compound & symmetry & method & incompressibility [GPa] \\
\hline
KGaGe & #194 & BEEF-vdW & 25 \\
Cu$_4$Al$_3$ & #71 & PET-OMat-S (machine-learned potential) & 117 \\
HgZn$_2$Te$_3$ & #156 & DFT (PBEsol) & 47 \\
Ga3AlN3P & P3m1 & DFT (PBEsol) & 146 \\